First-principles data

Crystal & Symmetry & Theory & Density of states within about 0.2 eV of the Fermi level [states/eV per atom] & Mean Fermi velocity [10⁵ m/s] & Drude plasma energy (mean over directions) [eV] & Resistivity times mean free path, ρλ (mean over directions) [10⁻¹⁶ Ω m²] \\
\hline
orthorhombic TiMo3 & Immm, No. 71 & PBEsol & 0.644 & 5.156 & 6.423 & 7.986 \\